DFT results

CaMg3Zn in P21/m by r²SCAN → calculated band gap 0.00 eV
AgCu$_2$, slab model of the (11-20) surface, t$_{film}$ ≈ 8 Å, surface ∥ parent {211}_cubic, outermost Ag → Al by HSE → D(E) averaged from about 0.2 eV below to about 0.2 eV above E$_F$ 0.261 states/eV per atom
Bi$_6$CaLa in #123, neutral Bi monovacancy (next to 8 Bi, 2 Ca and 2 La), supercell size: 32 atoms by r²SCAN (remark: doubtful) → D(E) averaged from about 0.4 eV below to about 0.4 eV above E$_F$ 0.560 states/eV per atom
YHf2N3 in P-3m1 by r²SCAN → E$_f$ -1.95 eV/atom
AsIn$_6$P$_4$Sb in #5 by r²SCAN → lattice parameter along the a axis 6.052 Å, b-axis length 18.10 Å, unit-cell parameter c 6.049 Å
GeHf$_2$Si$_3$Ta$_4$ in #38 by MS2 → D(E) averaged from about 0.4 eV below to about 0.4 eV above E$_F$ 0.302 states/eV per atom
gamma-YDS, In-on-Si substitution, 1 out of 8 by r²SCAN → cell spin magnetic moment 1 Bohr magnetons, maximum local spin moment 0.209 Bohr magnetons
InIr$_2$O$_6$ in #162 by HSE → calculated band gap 0.00 eV
CrF$_6$Li$_2$ in #136, Zn-on-Li substitution, 1 out of 8 by HLE17 → cell spin magnetic moment 8.989 Bohr magnetons, maximum local spin moment 2.486 Bohr magnetons
tau4-Al$_3$FeSi$_2$ in #60, Mn-on-Fe substitution, 1 out of 4 by GGA-PBEsol → D(E) averaged from about 0.4 eV below to about 0.4 eV above E$_F$ 0.298 states/eV per atom
Sc3Te4 in Pbam, neutral Sc vacancy (site 2 of 2), 28-atom cell by GGA-PBEsol → D(E) averaged from about 0.4 eV below to about 0.4 eV above E$_F$ 0.211 states/eV per atom
AuNb$_3$Ta$_2$ in #65 by SevenNet-l3i5 (machine-learned potential) → isotropic shear modulus μ (Hill approximation) 26.78 GPa, Hill Young's modulus E$_H$ 76.53 GPa, highest Gamma-point phonon wavenumber of the calculated cell 166.1 1/cm, mixing energy relative to Nb$_5$Au and Ta$_5$Au in the Cmmm structure -7.981 meV per atom, polycrystalline Poisson's ratio ν (Hill average) 0.429, polycrystalline longitudinal elastic wave velocity v$_l$ 4.123 km s⁻¹
ZnPo (zinc polonide) in #216, (110)-oriented surface, d$_{slab}$ = 6.7 Å by r²SCAN+D3(BJ)-ATM+SOC → ionization potential 4.55 eV
PSb$_2$Sc$_6$ in #189, neutral Sb monovacancy, 27-atom supercell, elemental reference states by HSE (remark: doubtful: it includes the strain energy of another functional's geometry) → energy of formation 3.90 eV
(001) TiV$_3$ surface in #63, d$_{slab}$ = 8.4 Å by HSE → calculated band gap 0.00 eV
Bi$_3$STe$_2$ in #164, vanadium-on-Bi substitution (next to 3 S), 1 out of 18 by rVV10 → cell spin magnetic moment 2 Bohr magnetons, maximum local spin moment 1.572 Bohr magnetons